First-principles data

According to DD-PBE0, NaYIn2Cl6 [No. 146] (cell parameters taken from NaScIn2Cl6) has a calculated Eg of 5.25 eV.
At the MS2 level, Ir2BiSbP2 [No. 4] shows a calculated Eg of 0.62 eV.
At the HSE06 level, BaAs [P-6m2] shows a calculated Eg of 0.88 eV.
At the HSE06 level, GaAlN2 [No. 59] (-2% isotropic strain within the (100) plane) shows a calculated Eg of 3.71 eV.
At the SCAN level, Ta2Mo [No. 123] shows a calculated Eg of 0.00 eV.
At the HSEsol level, LiGaSeS [No. 24] (+0.75% isotropic strain within the (001) plane) shows a calculated Eg of 3.67 eV.
At the SCAN level, TiZr2Si2 [No. 127] (cell parameters taken from TiTa2Si2) shows a calculated Eg of 0.00 eV.
At the r2SCAN+SOC level, SrPdAuAg [I-4m2] (on the lattice of CaPdAuAg) shows a calculated Eg of 0.00 eV.
At the HSE06 level, LiRhS2 [No. 164] shows a calculated Eg of 1.90 eV.
According to HISS, Zr2CN [No. 59] has a calculated Eg of 0.00 eV.
At the r²SCAN level, In2Al3As4Sb [No. 8] shows a calculated Eg of 1.18 eV.
According to DD-RSH-CAM, Rb2RuO2Cl4 [No. 139] (cell parameters taken from Cs2RuO2Cl4) has a calculated Eg of 5.44 eV.